Simulation summary

According to PET-MAD-S 1.6+D3(BJ) (machine-learned potential), Au3RbS2 (P-3m1) has an E_form of -0.52 eV atom⁻¹.
At the BEEF-vdW level, Pb4SSe2Te (P2/m) (+1.6% biaxial strain in the (001) plane) shows an E_strain of 3.088 meV per atom and a direction-averaged in-plane stress σ_ip (positive for tension) of 0.984 GPa.
At the TM level, VSr3AsO8 (R3m) shows a volume of 14.0 Å³ per atom.
At the PBEsol level, Ge2BiAsTe5 (Cm) (remark: without LO-TO splitting) shows a top zone-centre optical mode of 173 cm^-1.
According to r2SCAN+rVV10+SOC, TiMo (Amm2) has a DOS within ~0.2 eV of E_F of 1.012 states/eV per atom.
According to r2SCAN, ZnLa2SrO5 (I4/mcm) has an E_form of -3.04 eV atom⁻¹.
At the LDA level, Sc2ZrZnN (P4/mmm) shows a DOS within ~0.2 eV of E_F of 0.424 states/eV per atom.
According to BEEF-vdW, IrLiSe2 (R-3m) has an E_form of -0.54 eV atom⁻¹.